| compound | case | functional | remark | absolute vacuum-level difference between the two surfaces [eV] | ionisation energy minus that of the adsorbate-free film (taken from the bulk valence band edge, mean of both sides) [eV] |
|---|---|---|---|---|---|
| a free-standing (201) film of 8 cation layers cut from antipolar orthorhombic (Pbca) Hf0.5Zr0.5O2 | indexed on a 10.0 × 5.2 × 5.1 Å cell, Hf and Zr in alternate planes, with 6 H2O taken up on each face per 75 Å² cell | r²SCAN+rVV10 | not checked against measurements; some molecules are loosely bound and turn easily; sensitive to the arrangement of H | 0.23 | 0.40 |